Calculated properties

Calculations on La₃Hg₂Sn₄ (C2/m) with r2SCAN+rVV10 yield a volume of 29 Å³/atom.